orthorhombic Ti2SnO6 (space group C222, #21) | GGA-PBEsol | mean separation ⟨d⟩ between tin and its 4 closest neighbors 1.937 Å
triclinic SnSiS2Se2 (space group P1, #1) | GGA-PBEsol | mean separation ⟨d⟩ between tin and its 4 closest neighbors 2.496 Å